DFT results

When the (010) surface of MnCoSi2 (P21) is calculated with r2SCAN, the E_surf is 1.92 J/m^2.

We ran PBEsol on the (001) facet of FeB-type ThSi and found that its E_surf is 1.32 J/m^2.

When the (10-11) facet of SnZr2C MAX phase (P6_3/mmc, no. 194) is calculated with r2SCAN, the E_surf is 1.76 J/m^2.

We ran r2SCAN on the (110) facet of monoclinic InPt (C2/m, no. 12) and found that its E_surf is 1.14 J/m^2.

We ran r2SCAN on the (010) facet of orthorhombic Ti2ZrGe (Cmcm, no. 63) and found that its E_surf is 1.75 J/m^2.

We ran r2SCAN+rVV10 on the (310) facet of cubic Hg3Se2F2 (I2_13, no. 199) and found that its E_surf is 0.50 J/m^2.

When the (001) facet of tetragonal MgLiSbO4 (P4_122, no. 91) is calculated with r2SCAN+rVV10 (remark: may be polar), the E_surf is 1.57 J/m^2.

When the (201) surface of Rb5TlSe4 (Pmmn) is calculated with r2SCAN+rVV10, the E_surf is 0.26 J/m^2.

When the (021) surface of MnFe3Al (P21/c) is calculated with r2SCAN, the E_surf is 2.09 J/m^2.

When the (11-1) surface of monoclinic K2TeBr6 (P21/c) is calculated with r2SCAN+rVV10, the E_surf is 0.22 J/m^2.

We ran r2SCAN on the (11-23) surface of Hf2Ta2Al3 (P6/mmm) and found that its E_surf is 2.44 J/m^2.

We ran r2SCAN on the (10-11) facet of trigonal Ru2BaO6 (P-31m, no. 162) and found that its E_surf is 0.75 J/m^2.